Compound & System & Functional & Remark & Result \\
\hline
amorphous InGaZnO4 of low density (5.53 g/cm³) & O atom (bonded to 1 In, 1 Ga and 2 Zn at 1.83 to 2.61 Å), defect-free, quenched sample 7 & r2SCAN with semicore states & such values missed their lab check; a learned potential made the glass & ¹⁷O QCC (C_Q) 2.85 MHz \\
α-cristobalite SiO2(101) with 2.4 OSiMe3 and 2.4 OH per nm² & C atom (in a molecule with no bond to the surface; bonded to 3 H and O) of intact adsorbed MeOH, coverage 0.61 per nm² & PBEsol ΔSCF on r2SCAN+rVV10 geometries & its lab check passed, but had no case like this; one of several forms of this termination & carbon 1s ionisation energy referred to the adsorbate-free surface's vacuum level after calibration against a single measured line 291.16 eV \\